First-principles data

| formula | symmetry | case | theory | remark | result |
|---|---|---|---|---|---|
| Ca2OsO6 | P-3 | - | SevenNet-l3i5+D3(BJ) (machine-learned potential) | without LO-TO splitting | highest phonon wavenumber at q = 0 (without LO–TO splitting) 759 cm-1 |
| CdI2-type SnSe2 | - | shear strain of +3.38% between the [11-20] and [0001] directions | optB88-vdW | - | lowest optical phonon frequency at Γ (imaginary shown as negative) 115.9 cm-1 |
| MoTaCN | P31m | - | rev-vdW-DF2 | - | density of electronic states g(E) within roughly 0.4 eV on either side of the Fermi level 0.198 states/eV per atom |
| Ba2TlTaO6 | Fm-3m | - | HSE06 | - | volume per atom 14.9 Å3/atom |
| ZrRh2Li | P4/mmm | - | rev-vdW-DF2 | without LO-TO splitting | highest phonon wavenumber at q = 0 (without LO–TO splitting) 446 cm-1 |
| KBi2NbO6 | C2/m | - | PBEsol | - | transverse sound velocity vt of the polycrystalline aggregate 2.078 km s⁻¹; θD^el 276.9 K |
| Sn2PtS4Se2 | C2/m | +0.5% biaxial strain in the (100) plane | r2SCAN50 | - | theoretical bandgap energy 3.09 eV |
| Sc3HfN4 | Cmmm | - | MACE-MPA-0 (machine-learned potential) | - | lowest optical phonon frequency at Γ (imaginary shown as negative) 143.2 cm-1 |
| CsYS2 | R-3m | - | PET-OMat-S (machine-learned potential) | - | volume per atom 29.4 Å3/atom |
| SrAlSi | P4/nmm | - | PBEsol | - | ρλ along the c-axis 23.55 10⁻¹⁶ Ω m² |
| Pd2PtAu | P4/mmm | in the unit cell of Pd2CoAu | MN15-L | - | density of electronic states g(E) within roughly 0.2 eV on either side of the Fermi level 1.264 states/eV per atom; Fermi-surface average of vF 3.111 10⁵ m/s |
| ScAgS2 | P3m1 | - | r²SCAN | - | CBM effective mass 0.92 m_e |